MnPuF6 (Fm-3m)
functional: r2SCAN+U
electrons per atom (filled shells, Mn 3d): 5.1
band centre from the valence band top (filled shells, Mn 3d): -1.89 eV
electrons per atom (filled shells, Pu 6d): 1.1
band centre from the valence band top (filled shells, Pu 6d): -4.85 eV
electrons per atom (filled shells, Pu 5f): 4.7
band centre from the valence band top (filled shells, Pu 5f): -2.05 eV

Na2Ni(C5O5)2·6H2O (#2)
functional: r2SCAN+U+rVV10
electrons per atom (filled shells, Ni 3d): 8.2
band centre from the valence band top (filled shells, Ni 3d): -2.89 eV
electrons per atom (filled shells, H 1s): 0.4
band centre from the valence band top (filled shells, H 1s): -7.73 eV
electrons per atom (filled shells, C 2p): 2.2
band centre from the valence band top (filled shells, C 2p): -6.64 eV

CaNi5Si3 (Cmcm)
functional: r2SCAN meta-GGA
electrons per atom (filled shells, Ni 3d): 8.9
band centre from the Fermi level (filled shells, Ni 3d): -2.33 eV
electrons per atom (filled shells, Si 3p): 3.2
band centre from the Fermi level (filled shells, Si 3p): -3.90 eV

Ca3GaAlSn2 (Imm2)
functional: r2SCAN meta-GGA
electrons per atom (filled shells, Sn 5s): 1.5
band centre from the Fermi level (filled shells, Sn 5s): -7.56 eV
electrons per atom (filled shells, Sn 5p): 3.7
band centre from the Fermi level (filled shells, Sn 5p): -2.19 eV